Simulation summary

- a-SiO$_{2}$ terminated by OH at an areal density of 4.1 nm⁻², band of the antisymmetric C-H stretch of CH2 bonded to two C (mixed with the antisymmetric C-H stretch of CH2 bonded to C and Si; antisymmetric C-H stretch of CH3 bonded to C; one mode per cell) at the reacting site after the step O-H* + O-Si(nPr)Cl2* → (O)2Si(nPr)Cl* + HCl (earlier: Si(nPr)Cl3 binds at O-H and loses Cl as HCl), 1.5 nm² cell: rev-vdW-DF2 (remark: one small patch, and a learned potential made the glass; the product may have lower forms) mean length of the stretching bonds 1.104 Å